First-principles data

6H-AlCaSi (No. 194), r2SCAN-relaxed structure / r2SCAN meta-GGA / product of bulk resistivity and electron mean free path for current along a, with constant mean free path 17.9 ×10⁻¹⁶ Ω m² / c-axis ρ₀λ figure of merit in the constant-mean-free-path approximation 54.6 ×10⁻¹⁶ Ω m² / ρ×λ figure of merit (constant mean free path, from the isotropic average of the conductivity tensor) 23.0 ×10⁻¹⁶ Ω m²
cubic IrMo3 (No. 223), r2SCAN-relaxed structure / r2SCAN + spin-orbit coupling (remark: the lattice has imaginary phonons at 295 K in one or more functionals) / ρ₀λ product (constant mean free path approximation) 11.1 ×10⁻¹⁶ Ω m²
orthorhombic Rh8Ca3B6 (No. 69), r2SCAN-relaxed structure, a < b < c / r2SCAN meta-GGA / product of bulk resistivity and electron mean free path for current along a, with constant mean free path 19.8 ×10⁻¹⁶ Ω m² / ρ₀λ product along b (constant mean free path approximation) 24.5 ×10⁻¹⁶ Ω m² / c-axis ρ₀λ figure of merit in the constant-mean-free-path approximation 20.1 ×10⁻¹⁶ Ω m² / ρ×λ figure of merit (constant mean free path, from the isotropic average of the conductivity tensor) 21.3 ×10⁻¹⁶ Ω m²
hexagonal PbCdCa (No. 189), r2SCAN-relaxed structure / GGA-PBEsol / product of bulk resistivity and electron mean free path for current along a, with constant mean free path 40.9 ×10⁻¹⁶ Ω m² / c-axis ρ₀λ figure of merit in the constant-mean-free-path approximation 45.3 ×10⁻¹⁶ Ω m² / ρ×λ figure of merit (constant mean free path, from the isotropic average of the conductivity tensor) 42.3 ×10⁻¹⁶ Ω m²
orthorhombic RhTaP (No. 62), r2SCAN-optimized geometry with lattice parameters b < a < c / LAK / product of bulk resistivity and electron mean free path for current along a, with constant mean free path 16.9 ×10⁻¹⁶ Ω m² / ρ₀λ product along b (constant mean free path approximation) 16.0 ×10⁻¹⁶ Ω m² / c-axis ρ₀λ figure of merit in the constant-mean-free-path approximation 14.7 ×10⁻¹⁶ Ω m² / ρ×λ figure of merit (constant mean free path, from the isotropic average of the conductivity tensor) 15.8 ×10⁻¹⁶ Ω m²
LuIr3B2 (P6/mmm) / RPBE (remark: not checked against measurements; the phonons aren't converged; the lattice has imaginary phonons at 295 K in one or more functionals) / product of bulk resistivity and electron mean free path for current along a, with constant mean free path 27.9 ×10⁻¹⁶ Ω m² / c-axis ρ₀λ figure of merit in the constant-mean-free-path approximation 8.02 ×10⁻¹⁶ Ω m² / ρλ averaged over directions at constant λ 15.3 ×10⁻¹⁶ Ω m²
orthorhombic In2RhLa (No. 63), DFT-r2SCAN optimised structure, a0 < c0 < b0 / r2SCAN + spin-orbit coupling / product of bulk resistivity and electron mean free path for current along a, with constant mean free path 22.2 ×10⁻¹⁶ Ω m² / ρ₀λ product along b (constant mean free path approximation) 21.0 ×10⁻¹⁶ Ω m² / c-axis ρ₀λ figure of merit in the constant-mean-free-path approximation 18.0 ×10⁻¹⁶ Ω m² / ρ×λ figure of merit (constant mean free path, from the isotropic average of the conductivity tensor) 20.2 ×10⁻¹⁶ Ω m²
WGe2 (Pnma), r2SCAN structure, axes b < a < c / r2SCAN + spin-orbit coupling / product of bulk resistivity and electron mean free path for current along a, with constant mean free path 107 ×10⁻¹⁶ Ω m² / ρ₀λ product along b (constant mean free path approximation) 67.5 ×10⁻¹⁶ Ω m² / c-axis ρ₀λ figure of merit in the constant-mean-free-path approximation 87.7 ×10⁻¹⁶ Ω m² / ρ×λ figure of merit (constant mean free path, from the isotropic average of the conductivity tensor) 84.4 ×10⁻¹⁶ Ω m²
orthorhombic Ni4Ca4Ge3 (No. 63), r2SCAN-relaxed structure, a < b < c / r2SCAN + spin-orbit coupling / product of bulk resistivity and electron mean free path for current along a, with constant mean free path 11.1 ×10⁻¹⁶ Ω m² / ρ₀λ product along b (constant mean free path approximation) 185 ×10⁻¹⁶ Ω m² / c-axis ρ₀λ figure of merit in the constant-mean-free-path approximation 23.2 ×10⁻¹⁶ Ω m² / ρ×λ figure of merit (constant mean free path, from the isotropic average of the conductivity tensor) 21.7 ×10⁻¹⁶ Ω m²
NbRuB (Pmma), r2SCAN structure, axes b < c < a / HSE06 hybrid DFT / product of bulk resistivity and electron mean free path for current along a, with constant mean free path 27.9 ×10⁻¹⁶ Ω m² / ρ₀λ product along b (constant mean free path approximation) 7.73 ×10⁻¹⁶ Ω m² / c-axis ρ₀λ figure of merit in the constant-mean-free-path approximation 42.3 ×10⁻¹⁶ Ω m² / ρ×λ figure of merit (constant mean free path, from the isotropic average of the conductivity tensor) 15.9 ×10⁻¹⁶ Ω m²
CaBe2Ge2 (P4/nmm), r2SCAN structure / GGA-PBEsol / product of bulk resistivity and electron mean free path for current along a, with constant mean free path 14.7 ×10⁻¹⁶ Ω m² / c-axis ρ₀λ figure of merit in the constant-mean-free-path approximation 113 ×10⁻¹⁶ Ω m² / ρ×λ figure of merit (constant mean free path, from the isotropic average of the conductivity tensor) 20.7 ×10⁻¹⁶ Ω m²
monoclinic Pt2SrAs2 (No. 14), r2SCAN-relaxed structure, b < c < a / HSE06 hybrid DFT / ρ×λ figure of merit (constant mean free path, from the isotropic average of the conductivity tensor) 21.8 ×10⁻¹⁶ Ω m²
hexagonal Al3NiY3Ge2 (No. 189), r2SCAN-relaxed structure / r2SCAN meta-GGA / product of bulk resistivity and electron mean free path for current along a, with constant mean free path 19.1 ×10⁻¹⁶ Ω m² / c-axis ρ₀λ figure of merit in the constant-mean-free-path approximation 30.7 ×10⁻¹⁶ Ω m² / ρ×λ figure of merit (constant mean free path, from the isotropic average of the conductivity tensor) 21.9 ×10⁻¹⁶ Ω m²
monoclinic Mo2Lu2C3 (No. 12), r2SCAN-relaxed structure, b < c < a / r2SCAN meta-GGA / ρ×λ figure of merit (constant mean free path, from the isotropic average of the conductivity tensor) 25.9 ×10⁻¹⁶ Ω m²
SrPd2Bi2 (P4/nmm), r2SCAN structure / GGA-PBEsol (remark: without dispersion, so weakly bound layers or chains may lie too far apart) / product of bulk resistivity and electron mean free path for current along a, with constant mean free path 15.3 ×10⁻¹⁶ Ω m² / c-axis ρ₀λ figure of merit in the constant-mean-free-path approximation 39.5 ×10⁻¹⁶ Ω m² / ρ×λ figure of merit (constant mean free path, from the isotropic average of the conductivity tensor) 19.2 ×10⁻¹⁶ Ω m²
orthorhombic Bi3Ba2 (No. 71), r2SCAN-relaxed structure, a < b < c / r2SCAN meta-GGA (remark: without dispersion, so weakly bound layers or chains may lie too far apart) / product of bulk resistivity and electron mean free path for current along a, with constant mean free path 36.0 ×10⁻¹⁶ Ω m² / ρ₀λ product along b (constant mean free path approximation) 12.8 ×10⁻¹⁶ Ω m² / c-axis ρ₀λ figure of merit in the constant-mean-free-path approximation 200 ×10⁻¹⁶ Ω m² / ρ×λ figure of merit (constant mean free path, from the isotropic average of the conductivity tensor) 27.0 ×10⁻¹⁶ Ω m²